Calculated properties

formula, space group, functional, volume per atom [Å^3/atom]
WAlN2, P3m1, PBEsol, 11.0